BaSb2 in C2/m; DFT-PBE; min. internuclear distance 2.992 Å